{"compound": "MgZn2O3 (magnesium zinc oxide)", "space_group": "P3m1, #156", "system": "under biaxial strain of +1.2% in the (0001) plane", "method": "PBEsol", "hole conductivity effective mass (directional harmonic mean) [m_0]": 0.740, "energy relative to the unstrained structure [meV atom⁻¹]": 2.037, "mean in-plane stress (negative in compression) [GPa]": 2.402}
{"compound": "scandium mononitride (ScN)", "space_group": "F-43m, #216", "system": "using the GaN cell parameters", "method": "PBE", "remark": "doubtful", "hole conductivity effective mass (directional harmonic mean) [m_0]": 1.370}
{"compound": "Al3Y2BN6", "space_group": "P3m1, #156", "system": "using the In2Al3BN6 cell parameters", "method": "PBE", "hole conductivity effective mass (directional harmonic mean) [m_0]": 0.923}
{"compound": "ZrSnS4 (zirconium tin sulfide)", "space_group": "P-3m1, #164", "method": "PBE", "hole conductivity effective mass (directional harmonic mean) [m_0]": 0.742}
{"compound": "ZrHfSiO6", "space_group": "P3m1, #156", "method": "PBEsol", "remark": "doubtful", "hole conductivity effective mass (directional harmonic mean) [m_0]": 1.324}
{"compound": "NaHZr2O5", "space_group": "Cm", "method": "PBE", "remark": "doubtful", "hole conductivity effective mass (directional harmonic mean) [m_0]": 1.662}
{"compound": "matlockite (PbFCl)", "space_group": "P4/nmm, #129", "method": "GLLB-SC", "hole conductivity effective mass (directional harmonic mean) [m_0]": 1.106}
{"compound": "Ca2LaTaO6", "space_group": "Pmm2", "method": "PBEsol", "remark": "doubtful", "hole conductivity effective mass (directional harmonic mean) [m_0]": 2.894}
{"compound": "Y2ScInN4", "space_group": "C2/m", "method": "PW91", "hole conductivity effective mass (directional harmonic mean) [m_0]": 0.654}
{"compound": "ordered ScGa0.5Al0.5O3", "space_group": "R3, #146", "method": "PW91", "hole conductivity effective mass (directional harmonic mean) [m_0]": 1.629}
{"compound": "tricalcium diphosphide (Ca3P2)", "space_group": "P-3m1, #164", "system": "under uniaxial strain of -2% in the [11-20] direction", "method": "PBEsol", "hole conductivity effective mass (directional harmonic mean) [m_0]": 0.498, "energy relative to the unstrained structure [meV atom⁻¹]": 0.841, "σ_uniaxial (tensile > 0) [GPa]": -0.604}
{"compound": "K3Na3Cu6As4", "space_group": "Cm", "system": "-2.25% biaxial strain in the (001) plane", "method": "PBE+D3", "hole conductivity effective mass (directional harmonic mean) [m_0]": 0.418}
{"compound": "InGaAlN3 (indium gallium aluminum nitride)", "space_group": "P3m1, #156", "system": "-2.25% (0001) biaxial strain, out-of-plane dimension fixed", "method": "LDA", "remark": "doubtful", "hole conductivity effective mass (directional harmonic mean) [m_0]": 0.423}
{"compound": "ScBiAl2O6 (scandium bismuth aluminum oxide)", "space_group": "R3, #146", "method": "r2SCAN", "hole conductivity effective mass (directional harmonic mean) [m_0]": 1.641}
{"compound": "GeSi3O8", "space_group": "C2/m", "system": "+2% uniaxial strain along [001]", "method": "PBEsol", "hole conductivity effective mass (directional harmonic mean) [m_0]": 1.308, "energy relative to the unstrained structure [meV atom⁻¹]": 2.652, "σ_uniaxial (tensile > 0) [GPa]": 5.360}
{"compound": "PtTe2", "system": "sheet, +0.75% uniaxial strain along a shortest lattice vector", "method": "PBE", "hole conductivity effective mass (directional harmonic mean) [m_0]": 0.516, "energy relative to the unstrained structure [meV atom⁻¹]": 0.396, "uniaxial stress as force per unit width (positive for tension) [N/m]": 0.439}